DFT results

## tetragonal FeMn2Ni (P4/mmm, no. 123)
SevenNet-l3i5 (machine-learned potential) results
remark: not the ground state; doubtful: it relaxed to a cell whose proportions differ from the given one's by over 8%
formation energy: 0.07 eV/atom